Simulation summary

The neutral Ga_Au defect in Ca3Au2Ga7 in C2/m (36-atom cell) was studied in r2SCAN meta-GGA, where its average outward movement of the atoms coordinating the defect site equals 0.022 Å and its greatest distance moved by any host atom equals 0.114 Å. A neutral Sb vacancy (site 4 of 6) in In4GaAlSb6 in P3m1 (36-atom cell) was studied in r2SCAN meta-GGA, where its average outward movement of the atoms coordinating the defect site equals -0.712 Å and its greatest distance moved by any host atom equals 2.829 Å. The neutral Cd_Te defect in Cd4SSeTe2 in Amm2 (32-atom cell) was studied in r2SCAN meta-GGA, where its average outward movement of the atoms coordinating the defect site equals -0.030 Å and its greatest distance moved by any host atom equals 0.819 Å. The neutral V_Ni defect (next to 4 Si) in PtNi3Si5 in P3m1 (36-atom cell) was studied in r2SCAN meta-GGA, where its average outward movement of the atoms coordinating the defect site equals -0.140 Å and its greatest distance moved by any host atom equals 0.426 Å. Within r2SCAN meta-GGA, the neutral Ga_In defect (next to 4 As) in In3GaAs3Sb in Amm2 (32-atom cell) is found to have an average outward movement of the atoms coordinating the defect site of -0.136 Å and a greatest distance moved by any host atom of 0.143 Å. The neutral V_O defect in SrCu7O12 in Im-3 (40-atom cell) was studied in r2SCAN meta-GGA, where its average outward movement of the atoms coordinating the defect site equals 0.064 Å and its greatest distance moved by any host atom equals 0.143 Å. Within r2SCAN meta-GGA, the neutral V_Ni defect (6-fold site) in PtNi5Se8 in I-4m2 (28-atom cell) is found to have an average outward movement of the atoms coordinating the defect site of -0.013 Å and a greatest distance moved by any host atom of 0.072 Å. Within r2SCAN meta-GGA, the neutral V_Y defect (site 2 of 2) in Y3Cu4Si2 in C2/m (27-atom cell) is found to have an average outward movement of the atoms coordinating the defect site of -0.064 Å and a greatest distance moved by any host atom of 0.180 Å. Within r2SCAN meta-GGA, a neutral I vacancy (3-fold site) in RbBeI3 in C2/m (30-atom cell) is found to have an average outward movement of the atoms coordinating the defect site of -0.101 Å and a greatest distance moved by any host atom of 0.517 Å. The neutral V_La defect in LaRhGa in P63/mmc (24-atom cell) was studied in r2SCAN meta-GGA, where its average outward movement of the atoms coordinating the defect site equals 0.015 Å and its greatest distance moved by any host atom equals 0.212 Å. The neutral V_Nb defect in NbWO4 in I41md (36-atom cell) was studied in r2SCAN meta-GGA, where its average outward movement of the atoms coordinating the defect site equals 0.077 Å and its greatest distance moved by any host atom equals 0.439 Å. The neutral V_Si defect (site 3 of 3) in Ca2Pt3NiSi4 in P-4m2 (30-atom cell) was studied in r2SCAN meta-GGA, where its average outward movement of the atoms coordinating the defect site equals 0.125 Å and its greatest distance moved by any host atom equals 0.356 Å. The neutral Se_Ni defect in RhNi3Se8 in P-3m1 (36-atom cell) was studied in r²SCAN+D3(BJ), where its average outward movement of the atoms coordinating the defect site equals 0.220 Å and its greatest distance moved by any host atom equals 0.228 Å. A neutral O vacancy in BaFeO6I in P312 (27-atom cell) was studied in r2SCAN meta-GGA (remark: not the ground state), where its average outward movement of the atoms coordinating the defect site equals 0.109 Å and its greatest distance moved by any host atom equals 0.347 Å. The neutral V_Br defect (site 2 of 2) in WTlOBr4 in C2/m (28-atom cell) was studied in r²SCAN+rVV10, where its average outward movement of the atoms coordinating the defect site equals 0.341 Å and its greatest distance moved by any host atom equals 0.341 Å. A neutral In vacancy (next to 4 P) in In4NP3 in Amm2 (32-atom cell) was studied in r2SCAN meta-GGA, where its average outward movement of the atoms coordinating the defect site equals -0.814 Å and its greatest distance moved by any host atom equals 2.351 Å.